DFT results

## LaNi2P2(100) surface (I4/mmm), slab thickness = 4.0 Å
DFT (PBEsol) results
electron work function: 3.5 eV

## AgO4I (I-42m), S_I defect, site fraction 1/4
SevenNet-l3i5+D3(BJ) (machine-learned potential) results
substitution energy: -4.4 eV

## WMoSi4 (C2/m)
DFT (PBEsol) results
volume per atom: 13 Å³/atom

## CdHgSSe (P3m1), neutral Cd vacancy, 36-atom cell, from the pure elements
DFT (r2SCAN) results
defect formation energy: 3.6 eV

## SbAs (antimony arsenide), film with its surfaces parallel to the (11-20) planes, thickness of about 10 Å, with substitution of the outermost Sb by Sn
DFT-LDA results
remark: doubtful
density of states N(E) averaged over approximately E_F ± 0.2 eV: 0.501 states/eV per atom

## Sn2PtS3Se3 (Cm), two-dimensional structure, 1-layer-thick film
DFT (r2SCAN) results
calculated smallest valence-to-conduction band gap at the same k-point: 1.543 eV

## SnSi7 (P-43m)
PET-OMAD-S (machine-learned potential) results
bulk modulus B: 80 GPa

## Hf2TeSeS2, sheet
DFT (PBEsol) results
mean NN distance: 2.596 Å
height difference Δz between the highest and lowest atoms: 3.780 Å
cell length a: 6.387 Å
unit-cell parameter b: 11.13 Å
average distance between Se and its 3 nearest neighbours: 2.659 Å
average distance between Te and its 3 nearest neighbours: 2.877 Å

## MgZnSiO4 (Imma), Sb_Mg defect, site fraction 1/4
HSE06@PBE results
remark: doubtful
calculated largest gap near E_F: 1.308 eV

## GeSiCSn (Cm)
DFT-LDA results
volume per atom: 18 Å³/atom

## TiIn3O6 (R3)
DFT (PBE) results
remark: doubtful
density of states N(E) averaged over approximately E_F ± 0.4 eV: 0.285 states/eV per atom
spin polarisation in the vicinity of the Fermi level: 35.73 %

## HfTi3(100) surface (Imm2), slab thickness = 6.0 Å
revPBE results
remark: doubtful: it includes the strain energy of another functional's geometry
surface energy γ: 1.9 J/m2

## NaLi3H8N4 (I-4)
r2SCANh results
calculated largest gap near E_F: 3.986 eV
calculated HOMO-LUMO gap: 3.986 eV

## RuIr (P-6m2), (11-20) surface, 8.1 Å film
DFT (PBEsol) results
surface energy γ: 3.8 J/m2

## MnSe (manganese monoselenide) (C2/m), Cl_Se defect, (11-20)-oriented, in-plane biaxial strain of +2%, 1 of 18 sites doped
DFT (PBEsol) results
substitution energy: 0.1 eV

## Al3PAs2(11-20) surface (P3m1), slab thickness = 8.0 Å
PBE+D3 results
CBM depth below vacuum: 4.2 eV

## MgMnGe, film with its surfaces parallel to the (001) planes, thickness of about 13 Å, with substitution of the outermost Mg by Cd
DFT (PBE) results
electron work function: 3.7 eV

## TiNbN2(11-20) surface (P-6m2), slab thickness = 4.4 Å
PW91 results
density of states N(E) averaged over approximately E_F ± 0.2 eV: 0.753 states/eV per atom

## Ta2NbCN2(010) surface (Amm2), slab thickness = 13.8 Å
DFT (PBE) results
mean NN distance: 2.073 Å
separation of the film's two opposite outermost atomic planes: 12.90 Å
minimum atomic pair distance r_min: 1.979 Å

## Sb2Se3 (Pnma), sheet, 1 layer
PBE0@PBE results
calculated bandgap: 2.0 eV
observed: bulk Sb2Se3 (Pnma): band gap 1.2 eV (300 K)

## VMnSi4 (C2/m), (100) surface, 3.8 Å film
MACE-MPA-0 (machine-learned potential) results
surface energy γ: 1.8 J/m2

## CuPt-ordered InGaAs2(11-20) surface (R3m), slab thickness = 8.3 Å
DFT (PBEsol) results
CBM depth below vacuum: 4.0 eV

## OsRhAl2(110) surface (Fm-3m), slab thickness = 4.2 Å
DFT (PBEsol) results
surface energy γ: 2.7 J/m2

## Ge3Si3N8 (P-6), neutral Si_Ge defect, 28-atom cell, μ_i = μ_i(pure element)
PW91 results
remark: doubtful: it includes the strain energy of another functional's geometry
defect formation energy: -2.6 eV